Calculated properties

With PBE+D3(BJ), we obtain for a sheet of ZrSnSSe3 (space group Cm) (1 layer) an ionization potential of 6.0 eV.

With HSE06@PBE, we obtain for the (100) facet of Ga₂PAs (space group Pmn2₁) (t_film = 7.9 Å) an ionization potential of 5.5 eV.

With PBEsol, we obtain for a neutral vacant tellurium site (Va_Te) (site 4 of 6) in a sheet of ScBiSb₂Te₆ (20-atom supercell) (remark: doubtful) an ionization potential of 4.8 eV.

Calculations on the (001) facet of Ge-III (slab thickness 5.3 Å, H-passivated) with PBE yield an ionization potential of 5.2 eV.

With r2SCAN+rVV10, we obtain for a nanosheet of Ti₂N₂ClBr (space group Pmm2) (1-layer-thick film) (remark: doubtful) an ionization potential of 6.5 eV.

Calculations on the (110) facet of NaCl-type BaS (t_film = 13.3 Å) with LDA yield an ionization potential of 4.0 eV. When BaS (cubic, Fm-3m) is measured, the ionisation energy is 4.9 eV (298 K, photoelectric threshold).

With r2SCAN+D3(BJ), we obtain for O substituting for C in a sheet of C (1 in 32) an ionization potential of 4.0 eV.

With r2SCAN+D4, we obtain for the (110) facet of MgO (t_film = 10.4 Å) an ionization potential of 4.8 eV. Experiment gives MgO (Fm-3m) an ionisation energy of 6.7 eV (MIES).

With PBEsol, we obtain for a sheet of GeSb2S2Te2 (remark: doubtful) an ionization potential of 5.2 eV.

Calculations on the (11-20) surface of MgHg2S2Se (space group P3m1) (8.4 Å film) with HSE06 yield an ionization potential of 6.3 eV.

With r2SCAN+D3(BJ)-ATM, we obtain for the (100) surface of InGaSb2 (space group Pmn21) (8.9 Å film) an ionization potential of 4.8 eV.

Calculations on the (010) facet of Y₂Hf₂O₇ (space group C2/m) (t_film = 4.7 Å) with LDA yield an ionization potential of 5.1 eV.

Calculations on the (010) facet of CrTaO₄ (space group Cmmm) (t_film = 6.6 Å) with PBEsol yield an ionization potential of 5.0 eV.

With PBE, we obtain for the (112̄0) facet of Ga₂AlP₃ (space group P3m1) (t_film = 3.9 Å) an ionization potential of 5.7 eV.

Calculations on the (112̄0) facet of Sn₂CGe (space group R3m) (t_film = 5.8 Å) with PBEsol yield an ionization potential of 4.4 eV.

Calculations on the (110) facet of nantokite (CuCl) (t_film = 13.4 Å) with PBE (remark: doubtful: the cells may differ in a second way, such as a distortion that only some of them made, so their differences needn't come from the stated change) yield an ionization potential of 5.0 eV.